Calculated properties

| Compound | Symmetry | Method | Result |
|---|---|---|---|
| Zr2Zn16Ga | R3m | DFT-r2SCAN | principal component of the electric field gradient at the gallium site -7.23 ×10²¹ V/m²; η_Q(Ga) 0.00; absolute value of eQV_zz/h at the gallium nucleus 29.9 MHz; highest-frequency Ga NQR line 14.9 MHz |
| ThAsSe | P4/nmm | DFT-r2SCAN | CIE L* 58; a* 3; b* value -9; chroma C* 10 |